Task: estimate the r2SCAN result for LaIr4B4 (P42/n, tetragonal).
Answer: net spin moment 0.00 Bohr magnetons per atom

Task: estimate the r2SCAN result for SrNdCuGaO5 (Cm, monoclinic) (remark: 4f moments left out).
Answer: net spin moment 0.00 Bohr magnetons per atom

Q: What does r2SCAN give for ordered Ba0.2Sr0.4Ca0.4F2 (R-3m, rhombohedral)?
A: The net spin moment is 0.00 Bohr magnetons per atom.

Q: What does r2SCAN+rVV10 give for Pb2UO5 (P21/c)?
A: The net spin moment is 0.00 Bohr magnetons per atom.

Task: estimate the r2SCAN+rVV10 result for Ag24IrP7Te32 (P1, triclinic).
Answer: net spin moment 0.00 Bohr magnetons per atom

Q: What does PBEsol give for Ti8N5 (P-4m2, tetragonal)?
A: The net spin moment is 0.00 Bohr magnetons per atom.

Task: estimate the r2SCANh result for ordered Ag2CdGe0.25Si0.75S4 (I-4m2, tetragonal).
Answer: net spin moment 0.00 Bohr magnetons per atom

Q: What does r2SCAN+rVV10 give for Ta2BS (P63/mmc, hexagonal)?
A: The net spin moment is 0.00 Bohr magnetons per atom.

Q: What does r2SCAN give for TaZn3 (Pm-3m)?
A: The net spin moment is 0.00 Bohr magnetons per atom.

Task: estimate the r2SCANh result for Ge11CN16 (Pm, monoclinic).
Answer: net spin moment 0.00 Bohr magnetons per atom

Task: estimate the r2SCAN+rVV10 result for Li2Gd2Sb2Se9 (Pbam, orthorhombic) (remark: the magnetic order is undecided).
Answer: net spin moment 0.00 Bohr magnetons per atom

Q: What does r2SCAN+rVV10 give for AgHg2InTe4 (I-4, tetragonal)?
A: The net spin moment is 0.00 Bohr magnetons per atom.